Simulation summary

With r2SCAN+rVV10, we obtain for (cyclopentadienyl)tris(dimethylamido)hafnium adsorbed on a full inhibitor layer of 1-hexyne (bound by BuCCH + OH* → C6H9* + H2O; 5.0 per nm²), less one molecule per cell, on amorphous HfO2 with 6.7 OH/nm² (A = 1.19 nm² per cell) (remark: one patch of a glass that a learned potential made) a closest-contact distance r_min from adsorbate H to inhibitor H of 2.05 angstrom, an elevation of the precursor's Hf above the highest non-hydrogen atom of the undisturbed layer of 0.7 angstrom and a total Bader charge of the adsorbed molecule of 0.01 e.
Calculations on H2O adsorbed on a full inhibitor layer of butyltrihydroxysilane (bound by Si(nBu)(OH)3 + H* → SiC4H11O2* + H2O; 2.8 per nm²) on amorphous SiO2 with 4.1 OH/nm² (A = 1.45 nm² per cell) with transition-state theory on ωB97M-V//r2SCAN+rVV10 (remark: r2SCAN+rVV10 missed its lab check on layers' densities and losses; one patch of a glass that a learned potential made; the slab has a lower form) yield an activation energy of non-dissociative desorption at 250 °C (Arrhenius) of 0.69 eV, a base-10 logarithm of the rate constant for desorption of the intact molecule in s⁻¹ at 150 °C of 7.8, a base-10 logarithm of the rate constant for desorption of the intact molecule in s⁻¹ at 250 °C of 9.4, a base-10 logarithm of the rate constant for desorption of the intact molecule in s⁻¹ at 350 °C of 10.4 and a base-10 logarithm of the rate constant for desorption of the intact molecule in s⁻¹ at 450 °C of 11.2.
Calculations on the reaction [C4H10O3Si]H* + HfCp(NMe2)3 → [C4H10O3Si]Hf(C5H5)(NMe2)2* + HNMe2 (HfCp(NMe2)3 = (cyclopentadienyl)tris(dimethylamido)hafnium) at a full inhibitor layer of butyltrihydroxysilane (bound by Si(nBu)(OH)3 → SiC4H11O3* + ½ H2; 5.4 per nm²), less one molecule per cell, on bare tungsten(110) (A = 1.48 nm², P = 10 Pa) with transition-state theory on rev-vdW-DF2//r2SCAN+rVV10 (remark: not checked against measurements; an unconfirmed saddle; the reference layer relaxed to a lower form; with estimated vibrations) yield an Arrhenius activation energy for reaction from the adsorbed state (250 °C) of 1.50 eV, a log10[k(250 °C)/s⁻¹] for the adsorbed precursor state reacting of -6.2 and a log10 of the reaction probability at 250 °C of -20.0.
With transition-state theory on optB88-vdW//r2SCAN+rVV10, we obtain for the reaction Cu-[C4H11Si]* + HfCl4 → Cu-HfCl3* + [C4H11Si]Cl at a full inhibitor layer of butylsilane (bound by SiH3(nBu) → SiC4H11* + ½ H2; 6.1 per nm²) on bare copper(111) (A = 1.48 nm², P = 10 Pa) (remark: not checked against measurements; a surface atom is drawn up, over an unknown barrier; from a constrained structure, not a true saddle; the final products' energy is unknown; with estimated vibrations) a base-10 logarithm of the per-site net rate in s⁻¹ at 150 °C, assuming no competing reactions of -76.3, a base-10 logarithm of the per-site net rate in s⁻¹ at 250 °C, assuming no competing reactions of -61.7 and a base-10 logarithm of the per-site net rate in s⁻¹ at 350 °C, assuming no competing reactions of -51.8.
Calculations on the reaction MoCl5 → MoCl4* + Cl* at a full inhibitor layer of benzoic acid (bound by PhCOOH → C7H5O2* + ½ H2; 5.6 per nm²), less one molecule per cell, on clean TiN(100) (A = 1.78 nm², P = 10 Pa) with transition-state theory on rev-vdW-DF2//r2SCAN+rVV10 (remark: not checked against measurements; each molecule is taken to wait as the bound ion; from a constrained structure, not a true saddle; the adsorbed precursor is ionized, so this holds only at about one per cell; the top may be a constrained point on the way into the layer; with estimated vibrations) yield a base-10 logarithm of the per-site net rate in s⁻¹ at 250 °C, assuming no competing reactions of -21.4, a base-10 logarithm of the per-site net rate in s⁻¹ at 400 °C, assuming no competing reactions of -16.1 and a base-10 logarithm of the per-site net rate in s⁻¹ at 550 °C, assuming no competing reactions of -13.5.
With r2SCAN+rVV10, we obtain for the reaction Hf(NMe2)4 → Hf(NMe2)3* + NMe2* (Hf(NMe2)4 = tetrakis(dimethylamido)hafnium) at a full inhibitor layer of p-toluidine (bound by toluidine → C7H8N* + ½ H2; 1.9 per nm²) on bare ruthenium(0001) (A = 1.57 nm² per cell) (remark: not checked against measurements; the inhibitors move aside, over an unknown barrier) a ΔEr for forming the adsorbed products from the non-interacting reactants of 0.18 eV.